{"formula": "CdBr2 (cadmium bromide)", "case": "isolated sheet", "xc": "r2SCAN meta-GGA", "electron affinity [eV]": 3.7}
{"formula": "GeBiSbTe4", "case": "sheet, +3.6% biaxial strain in its plane", "xc": "HLE17", "remark": "doubtful", "electron affinity [eV]": 6.5}
{"formula": "Ge2Bi2Se5", "case": "sheet, +1% biaxial strain in its plane", "xc": "mTASK", "remark": "doubtful: the cell may not be fully relaxed", "electron affinity [eV]": 4.3}
{"formula": "W2S2SeTe", "case": "isolated sheet", "xc": "HSE06 hybrid DFT", "remark": "doubtful", "electron affinity [eV]": 3.9}
{"formula": "InTe", "case": "sheet", "xc": "GGA-PBEsol", "electron affinity [eV]": 3.8}
{"formula": "ordered GeSe0.5Te0.5", "case": "isolated sheet, biaxially strained in plane by -1.5%", "xc": "HLE17", "remark": "doubtful", "electron affinity [eV]": 4.3}
{"formula": "PbFI", "case": "isolated sheet", "xc": "rMS-RPBEl", "electron affinity [eV]": 3.8}
{"formula": "GaB3N2P2", "case": "isolated sheet, uniaxial strain εyy = -2%, y in-plane and ⊥ shortest lattice vector", "xc": "r2SCAN meta-GGA", "electron affinity [eV]": 3.5}
{"formula": "NpTeO5", "case": "sheet", "xc": "r2SCAN meta-GGA", "electron affinity [eV]": 5.7}
{"formula": "ordered HfS1.5Se0.5", "case": "isolated sheet", "xc": "r2SCAN meta-GGA", "electron affinity [eV]": 5.0}
{"formula": "SnZnSe2 (tin zinc selenide)", "case": "isolated sheet", "xc": "r2SCAN meta-GGA", "remark": "doubtful", "electron affinity [eV]": 3.9}
{"formula": "B2NP", "case": "isolated sheet", "xc": "GGA-PBEsol", "electron affinity [eV]": 3.8}
{"formula": "PbI2 (lead iodide)", "case": "isolated sheet, biaxially strained in plane by -0.5%", "xc": "DFT-LDA", "electron affinity [eV]": 3.9}
{"formula": "ordered AuBr0.5I0.5", "case": "isolated sheet", "xc": "MS2", "remark": "doubtful", "electron affinity [eV]": 5.1}
{"formula": "ordered PbSe0.75Te0.25", "case": "isolated sheet", "xc": "HSEsol", "remark": "doubtful", "electron affinity [eV]": 3.1}
{"formula": "ScSbSe3", "case": "isolated sheet", "xc": "LAK", "remark": "doubtful", "electron affinity [eV]": 5.1}